Simulation summary

When indium(101) in contact with N-terminated ε-Fe2N-structured ditantalum nitride (−12−11) is calculated with r²SCAN+rVV10, the work of separation W_sep is 1.85 J m-2, the work of adhesion (capped at twice the metal surface energy) is 1.03 J m-2, the angle of contact is 0 ° and the separation between the metal and substrate slabs is 1.68 Å.
When the amorphous alumina–Bi3Ir interface is calculated with r2SCAN (remark: a learned potential made the glass; this method failed a lab check: effective work function on HfO₂), the effective work function is 4.205 eV.
When a cesium hexachloroplatinate (110) [Fm-3m]/antimony selenide (100) [Pnma] stack is calculated with r²SCAN+rVV10, the work of separation W_sep is 0.16 J m-2, the minimum distance across the interface d_min is 3.14 Å and the interfacial dipole is 0.14 eV.
When Pnma PtGe(101) on P6422 TaSi2(10-10) is calculated with r²SCAN+rVV10, the work of separation W_sep is 2.98 J m-2, the minimum distance across the interface d_min is 2.33 Å and the contact potential difference V_CPD is 0.47 eV.
We ran r²SCAN+rVV10 on a FeNi(001) [P4/mmm]/strontium tungstate (001) [I41/a] stack and found that its minimum distance across the interface d_min is 1.93 Å and its interfacial dipole is 0.59 eV.
When Pm-3m TmMg(100) on P63/mmc MoS2(0001) is calculated with r²SCAN+rVV10 (remark: this method failed a lab check: work of separation), the work of separation W_sep is 1.86 J m-2.
We ran r2SCAN on crystalline Re3Os on amorphous HfSiO4 (remark: a learned potential made the glass; this method failed its lab check) and found that its effective work function is 4.781 eV.
When ZrNCl on PbI2 is calculated with r²SCAN+rVV10, the Eb is 9.59 meV/Å², the separation between the two sheets is 3.529 Å and the interfacial dipole is -0.03 eV.
We ran r²SCAN+rVV10 on a tantalum pentoxide (100) [C2/c]/molybdenum dioxide (101) [P42/mnm] stack (remark: an idealized interface; this method failed its lab check) and found that its frozen-ion A/C of the interface is 1.8 m²/F and its interface contribution to EOT (frozen ions) is 0.6 Å.
When GaS on Mo0.75W0.25S2 is calculated with r²SCAN+rVV10, the Eb is 15.06 meV/Å², the separation between the two sheets is 3.451 Å and the interfacial dipole is -0.058 eV.
We ran r²SCAN+rVV10 with dielectric-dependent hybrid r²SCAN band edges on I-42d CuInSe2(110) on P-4m2 InGaP2(100) [zincblende (110)] (remark: not checked against measurements) and found that its barrier height for holes going from the film to the substrate is 0.18 eV and its barrier height for electrons going from the substrate to the film is -0.94 eV.
When amorphous Sc0.7Er0.3O1.5/gallium nitride is calculated with dielectric-dependent PBE0 (remark: a learned potential made the glass; 4f levels left out), the calculated insulator band gap is 5.860 eV.
We ran r²SCAN+rVV10 with HSE06 band edges on the germanium dioxide (100) [P42/mnm]/phosphorus(010) [Cmce] interface and found that its barrier height for holes going from the film to the substrate is -4.45 eV and its barrier height for electrons going from the substrate to the film is -1.09 eV.
When Hg0.1875Zn0.8125Se/ZnS0.4375Te0.5625 on a (001) ZnSe substrate is calculated with HSE06 + SOC, the barrier height for electrons going from the first layer to the second layer is 0.804 eV, the barrier height for holes going from the first layer to the second layer is -0.486 eV, the calculated bandgap of the first layer is 1.659 eV and the calculated bandgap of the second layer is 1.977 eV.
When ruthenium(0001) in contact with rock salt-structured magnesium oxide (110) is calculated with r²SCAN+rVV10 (remark: this method failed a lab check: a work of adhesion's change between two substrates), the work of separation W_sep is 2.26 J m-2, the work of adhesion (capped at twice the metal surface energy) is 2.26 J m-2 and the angle of contact is 108 °.
We ran r²SCAN+rVV10 on P-6m2 WC(10-10) on Fd-3m ZnRh2O4(110) (remark: this method failed a lab check: work of separation) and found that its work of separation W_sep is 2.93 J m-2.